Simulation summary

| crystal | symmetry | theory | shear modulus [GPa] | Young's modulus (Y) [GPa] |
|---|---|---|---|---|
| BeSc2Te4 | Pnma, no. 62 | r2SCAN+rVV10 | 27 | 69 |
| NaLi2In3Rh4F24 | R-3, no. 148 | r²SCAN | 25 | 61 |